r²SCAN predicts that MnFeNi6 [Fm-3m] has a D(E) averaged from about 0.4 eV below to about 0.4 eV above E_F of 0.516 states/eV per atom, a degree of spin polarisation around E_F of -42.38 % and a maximum local spin moment of 3.521 μ_B.

PET-MAD-S 1.6 (machine-learned potential) gives the (110) surface plane of Li-Ag-Cd compound LiAg2Cd [Fm-3m] (4.7 Å film) an E_surf of 0.72 J m-2.

GGA-PBE predicts that the Pd-Fe compound PdFe3 [Fm-3m] has a D(E) averaged from about 0.2 eV below to about 0.2 eV above E_F of 0.918 states/eV per atom, a Fermi velocity averaged over the Fermi surface of 2.557 10⁵ m/s, a degree of spin polarisation around E_F of -70.51 % and a maximum local spin moment of 2.856 μ_B.

HSE predicts that Mn at the Ag position (MnAg) in ordered NaAgSe0.25S0.25Te0.5 [I4mm] (1 in 8) (remark: doubtful: the moment doesn't fit the electron count, so bands are partly filled on this k-mesh) has a theoretical largest energy gap near the Fermi level of 0.865 eV, a theoretical gap between the highest occupied and lowest unoccupied levels of 0.000 eV, a net spin magnetization integrated over the cell of 4.75 μ_B and a maximum local spin moment of 4.343 μ_B.

GGA-PBE predicts that the (100) Pb6S5Se surface [C2/m] (18.9 Å film) has an electron affinity χ of 4.07 eV.

MACE-MPA-0 (machine-learned potential) predicts that P at the O position (PO) in sinoite (disilicon dinitride oxide) (1 in 6) has a ΔE_sub of 6.32 eV.

EAM (force field) gives the Pd-Au compound PdAu7 [Fm-3m] a bulk modulus B of 171 GPa.

HSE gives W2S3Se [P3m1] a theoretical largest energy gap near the Fermi level of 1.400 eV and a theoretical gap between the highest occupied and lowest unoccupied levels of 1.400 eV.

PBE+D3(BJ) gives H16AsP3F4 [Cm] a ρ_calc of 0.769 g/cm³, an average nearest-neighbour interatomic distance of 1.290 Å, a cell parameter a of 21.50 Å, a lattice parameter b of 5.832 Å, a unit-cell parameter c of 10.13 Å and an interaxial angle β in the conventional cell of 117.9 degrees.

r²SCAN predicts that Ge substituting for P in Ga4N3P [P3m1] (1 in 4) (remark: doubtful) has a D(E) averaged from about 0.4 eV below to about 0.4 eV above E_F of 0.074 states/eV per atom.

GGA-PBE gives the (11-20) surface of Cd5S4Se [R3m] (6.3 Å film) a VBM depth below vacuum of 5.85 eV.

HSE06+D3(BJ) predicts that Cd substituting for In in InGa3Se4 [P3m1] (1 in 4) has a theoretical largest energy gap near the Fermi level of 1.188 eV and a theoretical gap between the highest occupied and lowest unoccupied levels of 0.000 eV.